| Compound | Space group | System | Theory | Remark | Magnetization M [Bohr magnetons per atom] |
|---|---|---|---|---|---|
| cobalt chloride | - | 2D slab | PBE+U | - | 1.00 |
| EuGeN$_{2}$ | No. 156 | - | GGA-PBE | - | 1.67 |
| Ta4MoWCo2 | P4/mmm | +0.75% biaxial strain in the (110) plane | GGA-PBE | - | 0.26 |
| VNi$_{3}$Te$_{8}$ | - | 2D slab | GGA-PBEsol | not the ground state | 0.07 |